Simulation summary

- In3GaAl2P6 in P3m1, trigonal: GGA-PBEsol hole mass (harmonic mean over directions) 0.245 m_e
- WReSe2Te2 in P3m1: rev-vdW-DF2 energy of formation -0.1 eV/atom
- WC-type niobium mononitride, +1% biaxial strain in (0001), no Poisson relaxation: GGA-PBE (remark: without LO-TO splitting) top optical phonon 503 cm-1
- ordered Cd0.25Zn0.75O in Amm2, orthorhombic: GGA-PBE volume 14 Å³/atom